H-transfer step from adsorbed CH3CH2CH2CH2 to the Rh(111) surface, CH3CH2CH2CH2* → CH3CH2CHCH2* + H*; harmonic transition-state theory on rev-vdW-DF2 (remark: this method missed its lab check on barriers); log10(k_f/s⁻¹) at 200 °C 10.9; log10(k_f/s⁻¹) at 300 °C 11.3; log10(k_f/s⁻¹) at 400 °C 11.6; log10 of the reverse reaction rate per site in s⁻¹ at unit coverages and 300 °C 7.0
H-transfer step from adsorbed CHC(O)CC(C)O to the Mo(321) surface, CHC(O)CC(C)O* → CC(O)CC(C)O* + H*; harmonic transition-state theory on rev-vdW-DF2 (remark: this method missed its lab check on barriers); log10(k_f/s⁻¹) at 200 °C 5.1; log10(k_f/s⁻¹) at 300 °C 6.5; log10(k_f/s⁻¹) at 400 °C 7.5; log10 of the reverse reaction rate per site in s⁻¹ at unit coverages and 300 °C 6.0
reaction Ru(cyclo[C(CH2)CHCHCHCH])(MeCp)* → Ru(MeCp)* + cyclo[C(CH2)CHCHCHCH]* on Ru(0001); harmonic transition-state theory on r2SCAN+rVV10//rev-vdW-DF2 (remark: the same calculation in rev-vdW-DF2 missed its lab check on barriers); log10(k_f/s⁻¹) at 200 °C 12.6; log10(k_f/s⁻¹) at 300 °C 12.7; log10(k_f/s⁻¹) at 400 °C 12.8; log10 of the reverse reaction rate per site in s⁻¹ at unit coverages and 300 °C 4.0
isomerization of the cyclic adsorbate cyclo[CCHCHCHCH]* to ring-opened CHCHCHCHC* on Ni(111); harmonic transition-state theory on r2SCAN+rVV10//rev-vdW-DF2 (remark: the same calculation in rev-vdW-DF2 missed its lab check on barriers); log10(k_f/s⁻¹) at 200 °C 6.7; log10(k_f/s⁻¹) at 300 °C 7.7; log10(k_f/s⁻¹) at 400 °C 8.5; log10 k_r (s⁻¹) for the reverse reaction at 300 °C 4.4
reaction Ir(acac)(CO)2* → Ir(acac)(CO)* + CO* on Ir(111) precovered with 7.4 Si per nm², 1.61 nm² cell, acac: acetylacetonate; harmonic transition-state theory on rev-vdW-DF2 (remark: this method missed its lab check on clean surfaces' barriers; only an estimate, as no saddle converged; may be too fast, as any rise to the separated fragments isn't counted); log10(k_f/s⁻¹) at 200 °C 7.6; log10(k_f/s⁻¹) at 300 °C 8.6; log10(k_f/s⁻¹) at 400 °C 9.4; log10 of the probability of reaction per surface impingement from the gas at 300 °C 0.0